Computed values

With r²SCAN with HSE06 band edges, we obtain for Sr on Ga's site in Ga3AlP4 (P-43m) (an ordered alloy) (remark: this method missed its lab check) a minimum stable charge state of -1 e. Calculations on the gas-phase protolysis Ti(OH)2F2 + H2O → Ti(OH)3F + HF with r²SCAN-D4//ωB97X-D3(BJ) (remark: the same calculation in ωB97M-V missed its lab check on activation energies; the saddle lies below the separated products) yield a ΔH‡ (298 K, singlet path, vs. separated reactants) of 17.8 kJ/mol.